Calculated properties

[r²SCAN] CsRbTa2O6 in C2/m: bulk modulus = 68 GPa
[a test of r2SCAN+rVV10's magnetic order (no splitting calculated)] KMn2Ta2N5 in Cmc2_1: average altermagnetic splitting ⟨ΔE⟩ from HSE06 = 0.000 eV
[r²SCAN] LuOCl in Pmmn: density = 5.81 g/cm³, signed distance to the hull of all other phases (positive above) = 56 meV/atom, atomisation energy per atom = 6.11 eV/atom
[GGA-PBE] CoBeB in Cmcm: maximum local magnetic moment = 0.22 μB, magnetic polarization J = 0.12 T, abs(P(EF)) = 10 %, FM stabilisation energy against the most favourable competing order = 1 meV per magnetic atom